First-principles data

With DFT-HSE06, we obtain for a substitutional magnesium impurity at the indium site in bixbyite indium oxide (charge 0, spin 1/2, on the In site with 6 O at a mean 2.19 Å, about C2 symmetry, nucleus: In with 6 O at 2.17 to 2.23 Å, 2.23 Å from the atom with the most spin, mean of 2 alike) (remark: a lower, rearranged state exists) a quadrupole coupling eQVzz/h of ¹¹⁵In of 151 MHz, a field-gradient asymmetry η of 0.31, a net spin on the atom (in its Voronoi cell) of -0.004 electrons, a net s spin on the atom (in its PAW sphere) of -0.003 electrons and a net p spin on the atom (in its PAW sphere) of -0.003 electrons.
Calculations on the nitrogen-nitrogen pair ($\mathrm{N_{O}}$–$\mathrm{N_{O}}$) in IGZO (InGaZnO$_4$) (space group P2/m) (Ga and Zn ordered in rows, charge +3, spin 1/2, on the O site with 2 Ga and 2 Zn at a mean 1.99 Å and the O site with 1 Ga and 3 In at a mean 2.15 Å, about Cs symmetry, nucleus: In with 5 O at 2.09 to 2.19 Å, 2.96 Å from the atom with the most spin, mean of 2 alike) with r²SCAN on HSE06 geometries yield a quadrupole coupling eQVzz/h of ¹¹⁵In of 241 MHz and a net spin on the atom (in its Voronoi cell) of 0.006 electrons.